Computed values

| Crystal | Space group | Case | Method | Result |
|---|---|---|---|---|
| AuAl | Cmmm | - | rSCAN | density of states N(E) averaged over approximately E$_{F}$ ± 0.2 eV 0.197 states/eV per atom; average band velocity magnitude at E$_{F}$ 13.79 10⁵ m/s |
| NbGeO$_{4}$ | I$\bar{4}$ | in the unit cell of VGeO$_{4}$ | r²SCAN+D3(BJ)-ATM | density of states N(E) averaged over approximately E$_{F}$ ± 0.2 eV 0.512 states/eV per atom |
| RhAu$_{8}$ | I4/mmm | +1.5% strain applied along the [001] axis | SOGGA | density of states N(E) averaged over approximately E$_{F}$ ± 0.2 eV 0.481 states/eV per atom; E$_{strained}$ − E$_{unstrained}$ 0.300 meV/atom; uniaxial tensile stress (negative in compression) 0.706 GPa |
| 1T-VSe2 | P-3m1 | at 1.5 GPa | rMGGAC | density of states N(E) averaged over approximately E$_{F}$ ± 0.2 eV 0.515 states/eV per atom; average band velocity magnitude at E$_{F}$ 1.290 10⁵ m/s; spin polarization near the Fermi level 87.86 %; maximum site-projected spin moment 1.332 μB |